formula  space group  system  method  remark  result
trigonal Au3 Cu1 In2 Sn3  No. 156  -  PET-MAD-S 1.6 (machine-learned potential)  -  volume 22.7 Å³ per atom
trigonal Al1 Ba1 H1 Sn1  No. 156  point defect V_{Sn}×, 36-atom simulation cell  r2SCAN  -  mean outward shift of the defect site's first shell of neighbours -0.173 Å; largest shift of a host atom 0.285 Å
tetragonal Au1 Pt5  No. 123  -  PET-OMAD-S (machine-learned potential)  -  volume 15.3 Å³ per atom
(010)-oriented orthorhombic Mo1 Nb3 Ru2 surface  No. 65  13.4 Å thin film  HISS  -  density of states within about 0.2 eV of the Fermi level 0.473 states/eV per atom
Zr2Ni12Si7  P-3  Ga substituting for Si (6-fold site), 1 in 14  r2SCAN+rVV10  -  substitution energy 0.26 eV
cubic Al1 F6 Gd1  No. 225  -  HISS  -  calculated band gap 10.53 eV
rhombohedral Ru3 Si2 Ta2  No. 160  point defect Ni_{Ru} (site 1 of 3), 1-in-12 replacement  r2SCAN  -  lattice constant a 4.219 Å; lattice constant c 20.64 Å; mean distance from the doped site to its 11 nearest neighbours 2.678 Å; change in volume per atom -0.954 %
(10-10)-oriented hexagonal Ga3 Ge2 Sc3 Zn1 surface  No. 189  17.6 Å thin film  BEEF-vdW  -  work function 3.64 eV
cubic Hf1 Pd1 Zn2  No. 216  point defect V_{Zn}× (next to 4 Hf and 4 Zn), pure-element reservoirs, 32-atom supercell  AM05  doubtful: it includes the strain energy of another functional's geometry  defect formation energy 1.23 eV
(010)-oriented monoclinic Hf1 In2 O7 Si1 surface  No. 8  8.8 Å thin film  HISS  -  ionization potential 8.55 eV
(110)-oriented orthorhombic Fe1 N1 Zr3 surface  No. 63  9.3 Å thin film  PET-OMat-S (machine-learned potential)  -  surface energy 1.71 J/m²
tetragonal C1 Mo4 P1  No. 97  -  AM05  -  calculated band gap 0.00 eV